crystal; space group; case; theory; remark; isotropic ⁶⁹Ga hyperfine coupling a [MHz]; axial ⁶⁹Ga hyperfine coupling b (A∥ = a + 2b) [MHz]
β-Ga2O3; C2/m; In on Ga's site next to Mg on Ga's site, charge +1, spin 1, on the Ga site with 6 O at a mean 2.00 Å and the Ga site with 6 O at a mean 2.00 Å, about C1 symmetry, nucleus: Ga with 4 O at 1.81 to 1.92 Å, 1.92 Å from the atom with the most spin; DD-PBE0 on HSE06 geometries; the isotropic part lacks core polarization; -38.7; 1.06